Au(100) (Fm-3m)/RbF(100) (Fm-3m) Schottky contact / r2SCAN+rVV10 with HSE06 band edges (remark: this method failed a lab check: a barrier's change between two metals on one substrate) / Schottky barrier Φn 4.07 eV / Schottky barrier Φp 3.67 eV
PdIn/BeTe(110) stack / r2SCAN meta-GGA / interface energy per unit area 0.827 J m⁻²
ZnF2(100) (P42/mnm)/AgInTe2(110) (I-42d) / r2SCAN+rVV10 / work of interfacial separation 0.473 J m⁻² / shortest nearest-neighbour distance across the interface 2.21 Å / interface dipole Δ 0.718 eV
ScS(100) (Fm-3m)/TiAlN2(001) (P4/mmm) [rock salt (100)] / r2SCAN+rVV10 / work of interfacial separation 1.17 J m⁻² / shortest nearest-neighbour distance across the interface 2.45 Å / work function of ScS minus that of TiAlN2 1.06 eV
Ir(111) (Fm-3m)/TaIr3(111) (Pm-3m) / r2SCAN+rVV10 / work of interfacial separation 6.12 J m⁻² / shortest nearest-neighbour distance across the interface 2.72 Å / work function of Ir minus that of TaIr3 0.167 eV
P6/mmm TaB2(0001) on P63mc GaN(0001)A, fit 2 / r2SCAN+rVV10 (remark: this method failed a lab check: work of separation) / work of interfacial separation 4.65 J m⁻²
NaCuSi3S7 (P31) / r2SCAN meta-GGA / net magnetization 0.00 μB per atom
P42/nmc HfO2(001) on Fd-3m ZnGa2O4(100) / r2SCAN+rVV10 / shortest nearest-neighbour distance across the interface 1.81 Å
Pt(111) (Fm-3m)/CsBr(110) (Pm-3m) / r2SCAN+rVV10 / shortest nearest-neighbour distance across the interface 2.63 Å / interface dipole Δ 2.21 eV
orthorhombic beryllium silicon nitride / r2SCAN meta-GGA / mass per unit volume 3.24 g/cm^3 / formation energy with respect to competing phases -145 meV atom⁻¹ / cohesive energy 5.90 eV atom⁻¹ [expt.: density 3.24 g/cm³ (298 K, X-ray)]
P3121 GeO2(10-10) on Pbam PbZrO3(011) / r2SCAN+rVV10 with HSE06 band edges / valence band offset Ev(GeO2) − Ev(PbZrO3) -1.84 eV / conduction band offset Ec(GeO2) − Ec(PbZrO3) 0.0591 eV
Zr(0001) in contact with YOF(0001) (rhombohedral oxyfluoride type) / r2SCAN+rVV10 (remark: this method failed a lab check: a work of adhesion's change between two substrates) / work of separation (WoS) 0.800 J m⁻² / work of adhesion (limited to the metal's work of cohesion) 0.804 J m⁻² / contact angle 126 °
HfTi3Fe4Sb4 (I-42m) / r2SCAN meta-GGA / max. atomic moment 1.94 μ_B / saturation magnetization 0.21 T / magnitude of the spin polarisation of the Fermi-level density of states 93 %
Pna21 BeSiN2(010) on P21/c HfO2(10-1) / r2SCAN+rVV10 / work of interfacial separation 2.00 J m⁻² / shortest nearest-neighbour distance across the interface 1.59 Å / interface dipole Δ 1.28 eV
manganese monoboride (I41/amd, no. 141), (1 1 4) surface plane / r2SCAN meta-GGA / specific surface energy 2.69 J m⁻²
TaSe2/ML MoSe2 / r2SCAN+rVV10 / unrelaxed work of separation W_sep 0.311 J m⁻² / out-of-plane spacing between the 2D layer and the electrode 3.42 Å / WF of the contact 5.61 eV / vacuum level change (sheet-covered minus bare surface) -0.205 eV
monolayer GaTe on VTe2 / r2SCAN+rVV10 with HSE06 band edges (remark: this method failed a lab check: a barrier's change between two contacts, against spectra) / Schottky barrier Φn 1.21 eV / Schottky barrier Φp 0.908 eV
Ta8Ni7B6 (R-3, no. 148) / r2SCAN meta-GGA (remark: the magnetic order is undecided) / net magnetization 0.14 μB per atom
Ho(0001) (P63/mmc)/GaN(0001)A (P63mc), fit 2 / r2SCAN+rVV10 / shortest nearest-neighbour distance across the interface 2.11 Å / interface dipole Δ -2.32 eV
Sn(100) in contact with ThO2(111) (fluorite type) / r2SCAN+rVV10 with HSE06 band edges / Schottky barrier Φn 2.37 eV
GeTe(11-20) (R3m) with a KCl(100) (Fm-3m) overlayer, fit 2 / r2SCAN+rVV10 with HSE06 band edges / valence band offset Ev(KCl) − Ev(GeTe) -2.71 eV / conduction band offset Ec(KCl) − Ec(GeTe) 3.18 eV
InP(110) (F-43m)/Ag2SeO4(011) (Fddd) / r2SCAN+rVV10 / work of interfacial separation 1.12 J m⁻² / shortest nearest-neighbour distance across the interface 2.19 Å / interface dipole Δ -0.0385 eV
R-3c InF3(01-12) on I41/amd TiO2(101) / r2SCAN+rVV10 / work of interfacial separation 1.02 J m⁻² / shortest nearest-neighbour distance across the interface 2.01 Å / interface dipole Δ 0.854 eV
Hf2N2S(0001) (P-3m1) with a HfS2(0001) (P-3m1) overlayer / r2SCAN+rVV10 with HSE06 band edges / valence band offset Ev(HfS2) − Ev(Hf2N2S) -1.16 eV / conduction band offset Ec(HfS2) − Ec(Hf2N2S) -1.06 eV